formula, space group, case, theory, remark, calculated band gap [eV], experiment
full-Heusler SnRu2Zr, -, -0.5% equibiaxial strain in (001), MS-PBEl, doubtful: so small a gap may close between the k-points, 0.09, -
LuB2C2, "I4/mcm, no. 140", -, rev-vdW-DF2, -, 0.00, "LuB2C2 (phase not stated): band gap 0 eV (a metal, no gap)"
RuWMo4, "P4/mmm, no. 123", -, TPSS, -, 0.00, -
Ti2Rh2AsP, P-4m2, -, DD-RSH-CAM, -, 1.51, -
AuGeTaO5, "C2/c, no. 15", -, DSH+SOC, -, 3.70, -
Cs3RbNa2P2, P3m1, -, B3PW91, -, 1.36, -
WSi3C4, "Amm2, no. 38", -3% equibiaxial strain in (001), DFT-PBEsol, -, 0.00, -
Ga6RuFe, "Pmn2_1, no. 31", -, B3LYP, -, 1.42, -